Simulation summary

TiIrO4 (Cmmm), +0.5% uniaxial strain along [001] by DFT (LDA) => N(E) within ~0.2 eV of E_F 0.350 states/eV per atom, strain energy 0.348 meV atom⁻¹, axial stress under uniaxial loading (tensile positive) 2.089 GPa